| Formula | Space group | System | Functional | Remark | Result |
|---|---|---|---|---|---|
| NpNi2Ge2 | I4/mmm, #139 | (100) surface, film thickness 8.0 Å | r²SCAN | not the ground state | mean density of states in a window of roughly ±0.2 eV centred on EF 0.694 states/eV per atom; near-EF spin polarization 26.47 %; maximum spin magnetic moment on a single atom 3.996 μ_B |
| Ba2Ag2Sn | - | (010) thin film, thickness ≈ 13 Å, indices referred to the ordered cell, Zn substituted for the outermost Ag | HSE06 | - | theoretical band gap 0.0 eV |
| Ga2Se2Te | I41md | Pb substituting for Ga, 1 in 12 | r²SCAN | - | a 7.396 Å; unit cell dimension c 10.95 Å; average of the 4 shortest interatomic distances from the doping site 2.885 Å; relative change in volume per atom 2.712 % |
| SrIr4Zn8 | C2/m, #12 | - | BLYP | - | mean density of states in a window of roughly ±0.4 eV centred on EF 0.386 states/eV per atom |
| Pd3InSn | C2/m | - | r²SCAN | - | heat of formation -0.5 eV atom⁻¹ |
| CoPt2Cu2 | R-3m, #166 | - | PBEsol | - | transverse elastic wave velocity in the polycrystal 2.537 km/s; Debye temperature (elastic) 360.0 K |
| In2GaP3 | Pmn21, #31 | neutral interstitial P, pure-element reservoirs, 24-atom supercell | HSE06 | doubtful: it includes the strain energy of another functional's geometry | formation energy 3.4 eV |
| BaCaNi4Ge2 | P-6m2, #187 | Pt-on-Ni substitution (6-fold site), 1 out of 16 | r²SCAN | - | a 4.116 Å; unit cell dimension c 10.47 Å; average of the 6 shortest interatomic distances from the doping site 2.531 Å; relative change in volume per atom 1.232 % |